Simulation summary

Ca2FeCo3Si2P2 (C2) by PET-MAD-S 1.6 (machine-learned potential) -> V/N 14 A^3/atom
LaAlS2 (P2_1/m) by TPSS -> mh* (harmonic average over directions) 0.849 m_e
CaPb3Te2Br4 (Pm) by rVV10 -> average electron effective mass 0.40 m_e
In2Se (P-3m1), -1.5% biaxial strain parallel to (11-20) by HSEsol -> lowest Γ-point phonon frequency excluding acoustic modes (imaginary reported as negative) 83.26 cm-1